First-principles data

Ag₃VO₄ (space group Pmn2₁, #31)
functional: r2SCAN
band gap E_g neglecting spin-orbit coupling (r2SCAN): 1.09 eV

NaPbIF₂ (space group Cmcm, #63)
functional: r2SCAN
band gap E_g neglecting spin-orbit coupling (r2SCAN): 3.23 eV